Computed values

Q: What does DFT-HSE06 give for $\mathrm{Se_{O}}$ in zincite (ZnO) (lowest-energy configuration for each charge state) (remark: not checked against measurements)?
A: The relaxation volume of the defect with charge 0 is 15.9 Å3, the slope of the defect formation energy versus biaxial strain in the (001) plane (tensile positive) for charge state 0 is -147 meV/% and the ∂E$_{form}$/∂ε for [100] uniaxial loading with free lateral relaxation, tensile strain positive, charge 0 is -41 meV/%.

Q: What does DFT-PBEsol give for the $\mathrm{V_{Ga}}$–$\mathrm{Sn_{Ga}}$ center in zinc-blende GaP (space group F$\bar{4}$3m) (in the lowest-energy configuration along its migration path) (remark: a rival form or path lies close; not checked against measurements)?
A: The relaxation volume of the defect with charge -2, electron chemical potential at the VBM is -8.6 Å3 and the defect relaxation volume in charge state -2 at E$_{F}$ = E$_{CBM}$ is -1.8 Å3.

Q: What does DD-r2SCAN give for Fe on Ga's site next to interstitial H in β-Ga2O3 (space group C2/m) (in its lowest form at each charge) (remark: not checked against measurements)?
A: The relaxation volume of the defect with charge 0 is 6.4 Å3.

Task: estimate the DD-r2SCAN result for the $\mathrm{V_{O}}$–$\mathrm{Hf_{Al}}$ center in theta-Al$_{2}$O$_{3}$ (lowest-energy configuration for each charge state) (remark: not checked against measurements).
Answer: relaxation volume of the defect with charge 0 6.7 Å3